Computed values

Q: What does GGA-PBEsol give for an individual Ta atom on the (100) surface of Mo?
A: The adatom–surface-atom exchange energy is -0.277 eV.

Q: What does GGA-PBEsol give for an individual Au atom on the (110) surface of Ir?
A: The adatom–surface-atom exchange energy is 0.784 eV.